Calculated properties

When ordered AlP0.5Sb0.5 (Pmc2_1) (uniaxially strained by -1.2% along [001]) is calculated with hybrid DFT (HSE06), the calculated minimum direct energy gap is 1.455 eV.